Computed values

- Cs3K2AgSb2 (space group R-3m), -2.4% biaxial strain in the (10-10) plane: r²SCAN (remark: doubtful) reciprocal of the direction-averaged inverse hole effective mass 1.207 m_e
- Mg2HfGeO6 (space group R3), +3.6% uniaxial strain along [0001], other dimensions held: SCAN reciprocal of the direction-averaged inverse hole effective mass 1.534 m_e
- GaSeCl (space group No. 59): MS1 photon energy at which the absorption coefficient reaches 10 μm⁻¹ 2.640 eV, reflectance at 589 nm 24.51 %, index of refraction at 589 nm 2.959, extinction coefficient κ (λ = 589 nm) 0.068, index of refraction at 193 nm 2.211, extinction coefficient κ (λ = 193 nm) 1.467
- FeZn6 (space group Fm-3m), no spin: GGA-PBEsol calculated band-gap energy 0.00 eV